Simulation summary

Within rev-vdW-DF2//r2SCAN+rVV10, the removal of one surface atom as SiF(g) on F adsorbed on clean Si(100)-p(2×2) with tilted dimers, 6.8 atoms/nm² (1.18 nm² supercell) (remark: not checked against measurements; an upper bound) is found to have an energy cost of removal at the easiest site found, with any ligands abstracted from the surface of 5.54 eV.
Within RPBE//r2SCAN+rVV10, the removal of one surface atom as Cu(g) on clean Cu(100) surface after uptake of 1.0 N atoms/nm² (1.01 nm² supercell) (remark: not checked against measurements; an upper bound) is found to have an energy cost of removal at the easiest site found, with any ligands abstracted from the surface of 3.64 eV.
Within RPBE//r2SCAN+rVV10, the removal of one surface atom as AlF2(g) on initially bare Al(110), after adsorbing 4.4 F per nm² (0.90 nm² cell) (remark: not checked against measurements; a rebuilt layer, which a real surface needn't reach; an upper bound) is found to have an energy cost of removal at the easiest site found, with any ligands abstracted from the surface of 2.87 eV.
The removal of one surface atom as HfCl4(g) on hydroxylated monoclinic HfO2(001), with 7.6 bridging OH per nm², after adsorbing 5.7 HCl per nm² (1.05 nm² cell) was studied in RPBE//r2SCAN+rVV10 (remark: not checked against measurements; a rebuilt layer, which a real surface needn't reach; an upper bound), where its energy cost of removal at the easiest site found, with any ligands abstracted from the surface equals 0.03 eV.
The removal of one surface atom as GeF(g) on F adsorbed on clean Ge(100)-p(2×2) with tilted dimers, 7.8 atoms/nm² (1.28 nm² supercell) was studied in RPBE//r2SCAN+rVV10 (remark: not checked against measurements; a rebuilt layer, which a real surface needn't reach; an upper bound), where its energy cost of removal at the easiest site found, with any ligands abstracted from the surface equals 2.75 eV.
The removal of one surface atom as RuCl3(g) on clean Ru(0001) surface after uptake of 4.0 Cl atoms/nm² (0.76 nm² supercell) was studied in rev-vdW-DF2//r2SCAN+rVV10 (remark: not checked against measurements; an upper bound), where its energy cost of removal at the easiest site found, with any ligands abstracted from the surface equals 9.35 eV.
Within RPBE//r2SCAN+rVV10, the removal of one surface atom as GeF4(g) on Si0.5Ge0.5(100)-(2×1), with one H on each dimer atom, after adsorbing 3.3 HF per nm² (1.23 nm² supercell) (remark: not checked against measurements; a rebuilt layer, which a real surface needn't reach; an upper bound; one random arrangement of the alloy) is found to have an energy cost of removal at the easiest site found, with any ligands abstracted from the surface of 5.02 eV.
The removal of one surface atom as TiCl(g) on clean TiN(100) surface after uptake of 5.6 Cl atoms/nm² (0.71 nm² supercell) was studied in r2SCAN+rVV10 (remark: not checked against measurements; an upper bound), where its energy cost of removal at the easiest site found, with any ligands abstracted from the surface equals 7.59 eV.
Within rev-vdW-DF2//r2SCAN+rVV10, the removal of one surface atom as ZrCl4(g) on initially bare monoclinic ZrO2(-111), after replacing 6.8 O per nm² by 2 Cl each (1.33 nm² cell) (remark: not checked against measurements; a rebuilt layer, which a real surface needn't reach; an upper bound) is found to have an energy cost of removal at the easiest site found, with any ligands abstracted from the surface of 0.90 eV.
The removal of one surface atom as H2O(g) on initially bare wurtzite ZnO(10-10) slab with 1.5 adsorbed HBr per nm² (1.34 nm² supercell) was studied in rev-vdW-DF2//r2SCAN+rVV10 (remark: not checked against measurements; an upper bound), where its energy cost of removal at the easiest site found, with any ligands abstracted from the surface equals 3.41 eV.
The removal of one surface atom as AlF3(g) on fluorinated α-Al2O3(0001) (15.3 bridging F/nm²) after adsorption of 5.8 HF/nm² (1.37 nm² supercell) was studied in rev-vdW-DF2//r2SCAN+rVV10 (remark: not checked against measurements; a rebuilt layer, which a real surface needn't reach; an upper bound), where its energy cost of removal at the easiest site found, with any ligands abstracted from the surface equals 2.70 eV.
Within r2SCAN+rVV10, the removal of one surface atom as GaCl3(g) on reconstruction of the clean β-phase Ga2O3 (010) face, after HCl adsorption (15.3 molecules nm⁻²) (1.37 nm² supercell) (remark: not checked against measurements; a rebuilt layer, which a real surface needn't reach; an upper bound) is found to have an energy cost of removal at the easiest site found, with any ligands abstracted from the surface of 1.55 eV.